Calculated properties

With r2SCAN meta-GGA, we obtain for Y6IrO12 [R-3] a square root of the per-axis mean-square displacement (MSD) of Y at 298 K of 0.066 Å, a square root of the per-axis mean-square displacement (MSD) of Ir at 298 K of 0.053 Å and a square root of the per-axis mean-square displacement (MSD) of O at 298 K of 0.079 Å. With r2SCAN meta-GGA, we obtain for burnt lime (CaO) [P6_3/mmc] a square root of the per-axis mean-square displacement (MSD) of Ca at 298 K of 0.071 Å and a square root of the per-axis mean-square displacement (MSD) of O at 298 K of 0.078 Å. Calculations on Mg2AlO2(BO3) [Pbam] with r2SCAN meta-GGA yield a square root of the per-axis mean-square displacement (MSD) of Mg at 298 K of 0.065 Å, a square root of the per-axis mean-square displacement (MSD) of Al at 298 K of 0.060 Å, a square root of the per-axis mean-square displacement (MSD) of B at 298 K of 0.061 Å and a square root of the per-axis mean-square displacement (MSD) of O at 298 K of 0.064 Å. With r2SCAN+U, we obtain for SrLaMo2O8 [I-4] a square root of the per-axis mean-square displacement (MSD) of Sr at 298 K of 0.085 Å, a square root of the per-axis mean-square displacement (MSD) of La at 298 K of 0.078 Å, a square root of the per-axis mean-square displacement (MSD) of Mo at 298 K of 0.083 Å and a square root of the per-axis mean-square displacement (MSD) of O at 298 K of 0.104 Å. With r2SCAN meta-GGA, we obtain for potassium tetrahydrogallate (KGaH4) [Pnma] a square root of the per-axis mean-square displacement (MSD) of K at 298 K of 0.187 Å, a square root of the per-axis mean-square displacement (MSD) of Ga at 298 K of 0.169 Å and a square root of the per-axis mean-square displacement (MSD) of H at 298 K of 0.255 Å. Calculations on Rb2SiS3 [C2/m] with r2SCAN+rVV10 yield a square root of the per-axis mean-square displacement (MSD) of Rb at 298 K of 0.163 Å, a square root of the per-axis mean-square displacement (MSD) of Si at 298 K of 0.122 Å and a square root of the per-axis mean-square displacement (MSD) of S at 298 K of 0.151 Å. With r2SCAN+rVV10, we obtain for PdGeS3 [C2/m] a square root of the per-axis mean-square displacement (MSD) of Pd at 298 K of 0.106 Å, a square root of the per-axis mean-square displacement (MSD) of Ge at 298 K of 0.109 Å and a square root of the per-axis mean-square displacement (MSD) of S at 298 K of 0.116 Å. With r2SCAN meta-GGA, we obtain for Ba3Pt4Al4 [Cmcm] a square root of the per-axis mean-square displacement (MSD) of Ba at 298 K of 0.145 Å, a square root of the per-axis mean-square displacement (MSD) of Pt at 298 K of 0.117 Å and a square root of the per-axis mean-square displacement (MSD) of Al at 298 K of 0.113 Å.